LDA gives CCdN₂ (#119) a static ε_r of 7.0.
GW (G₀W₀@PBEsol) predicts that Ca3Ga2O6 (I4/mmm) (at 6 GPa) has a calculated lowest direct band-gap energy E_dir of 4.509 eV.
PET-MAD-S 1.6 (machine-learned potential) predicts that Sn5Ge4Si (Imm2) (remark: without LO-TO splitting) has a highest phonon wavenumber at q = 0 (without LO–TO splitting) of 335 cm⁻¹.
r2SCAN gives Ag2ZnSiS4 (I-42m) a ΔH_f of -0.60 eV/atom.
PBEsol gives CaSe₄TeZn₄ (#44) a wavenumber of the lowest-lying optical phonon at the Brillouin zone centre (negative if imaginary) of 23.32 cm⁻¹.
HSE12s gives As₂Se₃ (#164) a calculated band gap of 0.96 eV. In the lab, As2Se3 (amorphous) shows an optical gap of 1.8 eV (approximate).
HSE06 gives ZrNb2Mo3 (P4/mmm) an average DOS within approximately ±0.2 eV of the Fermi level of 0.884 states/eV per atom.
AM05 predicts that Mg2TaN3 (C2/m) has a mean high-frequency relative permittivity of 8.251 and an isotropically averaged refractive index n(λ → ∞) of 2.873.
r2SCAN predicts that CaO₂ (#33) (-1% biaxial strain in the (001) plane) has an elastic strain energy of 1.270 meV per atom and an average in-plane stress (tensile positive) of -1.654 GPa.
LDA gives Zr3CoPtNiAl3 (P-6) (remark: doubtful: it includes the strain energy of another functional's geometry) a ΔH_f of -0.79 eV/atom.
WC predicts that AuCa₂Ga (#225) has a compression modulus of 49 GPa.
PBEsol predicts that Ga₃Ru₂ (#139) has a ΔH_f of -0.34 eV/atom.
PET-OMAD-S (machine-learned potential) predicts that AsBaNa (#187) has a cell volume per atom of 30.2 Å³/atom.
HSE06 gives ordered Rb₀.₆Na₀.₄I (#71) a lattice constant a of 4.613 Å, a lattice parameter b of 6.366 Å, a lattice constant c of 28.99 Å, a density of 3.655 g cm⁻³, a mean NN distance of 3.408 Å and an average distance from Na to its 5 nearest neighbors of 3.150 Å.
RPA@r²SCAN gives NbO₄W (#6) (remark: doubtful: the cell and its end members may not have kept one structure) a mixing enthalpy with respect to R3m NbO₂ and R3m WO₂ of 12.00 meV per atom.
r2SCAN gives V2Zn5Fe (C222) (on the lattice of V2AlZn5) a net magnetization of 0.98 Bohr magnetons per atom.